Simulation summary

formula  case  functional  remark  net spin on all the Mn atoms [electrons]  net spin on all the O atoms [electrons]  net spin on all the Sr atoms [electrons]  net spin on all the Ti atoms [electrons]
tetragonal strontium titanium oxide  Mn_Ti defect, charge state -2, total spin 5/2, approximate point group Ci (-1)  HSE  some of the distortion may be the host's own  4.50  0.28  0.00  0.22